1. Fe2Co4ZnAl(111) (space group P4/mmm): r2SCAN surface energy 2.5 J/m²
2. LaYRh2(111) (space group Amm2): r2SCAN surface energy 1.1 J/m²